Computed values

single Co adatom on fcc Co(100)
functional: transition-state theory on r2SCAN+rVV10 with RPBE's prefactor
remark: this method missed its lab check on barriers; the prefactor is assumed, and may be tenfold off
rate constant kex(25 °C) per path for exchange with a surface atom: 2.4e-17 s⁻¹
rate constant kex(100 °C) per path for exchange with a surface atom: 1.7e-11 s⁻¹
rate constant kex(250 °C) per path for exchange with a surface atom: 8.3e-05 s⁻¹
rate constant kex(400 °C) per path for exchange with a surface atom: 0.42 s⁻¹

a 3-atom Mo cluster on bare Si0.5Ge0.5(100), with buckled dimers (p(2×2)), lowest form found, unreacted with the surface
functional: DFT (PBEsol)
remark: the same calculation in r2SCAN+rVV10 missed its lab check; may include a change of the surface itself; an atom lies within the surface; rests on an intact structure that is metastable against reacting with the surface
E/atom above the bulk metal: 1.50 eV
binding energy per atom relative to free atoms (positive = bound): 5.62 eV